{"compound": "Co", "space_group": "Fm-3m", "system": "kink in the B step (close-packed, with a triangular microfacet) on the (111) surface, unreconstructed, from the vicinal (9 11 5) surface with kinks 6.1 Å apart and terraces 7.1 Å wide", "method": "DFT (PBEsol)", "drop in kink creation energy on geometry optimisation [meV]": 24, "number of missing neighbors within 2.94 Å per kink, in excess of those of the straight step": 1}